Computed values

SrBi3 (space group Pm-3m) was studied in DFT-r2SCAN, where its magnetic moment equals 0.00 μB/atom. Within r²SCAN+rVV10, InPo (space group Pm-3m) is found to have a magnetic moment of 0.00 μB/atom.